Computed values

cubic K2SiF6 (Fm-3m), (110) facet, slab thickness = 11.7 Å
functional: DFT (PBE)
ionization potential: 8.26 eV

W2MoSi6 (Immm), Si-site As (As_Si) (next to 1 Mo, 5 Si and 4 W), sublattice concentration 1/18
functional: DFT (PBE)
substitution energy: 1.26 eV

Ga7Te10 (R32), Te-site Sb (Sb_Te) (site 2 of 5), sublattice concentration 1/20
functional: DFT (PBE)
substitution energy: 0.66 eV

GaAlN2 (P3m1), (11-20) facet, slab thickness = 7.9 Å
functional: DFT-LDA
electron affinity: 3.84 eV

MoReS2Se2 (P1), S-site As (As_S) (site 4 of 4), sublattice concentration 1/8
functional: PBE+D3(BJ)
lattice constant a: 3.184 Å
lattice constant b: 5.527 Å
lattice constant c: 12.86 Å
mean distance from the doped site to its 3 nearest neighbours: 2.555 Å
change in volume per atom: 0.341 %

Zn2SnGeO6 (R3), Zn-site Li (Li_Zn) (3-fold site), 12.5% Li-doped
functional: DFT-LDA
calculated widest gap near the Fermi level: 2.208 eV
calculated gap between filled and empty levels: 0.000 eV

TiSeTe (P3m1), two-dimensional (2D) nanosheet, 2 monolayers
functional: PBE+D3(BJ)
remark: doubtful
work function: 4.75 eV

BaCuCoAs2 (I-4m2)
functional: DFT (PBE)
formation energy: -0.50 eV/atom